First-principles data

CaPt3P (I4mm), (100) surface, 4.0 Å film
functional: HSE06
remark: doubtful: it includes the strain energy of another functional's geometry
surface energy: 1.1 J/m2